Simulation summary

When intermetallic La4RuPt3 [Pmm2] is calculated with r²SCAN, the gravimetric H2 uptake in the first step is 0.16 %.
When Nb5GaSb2 (niobium gallium antimonide) [I4/mcm] is calculated with r²SCAN, the gravimetric H2 uptake in the first step is 0.16 %.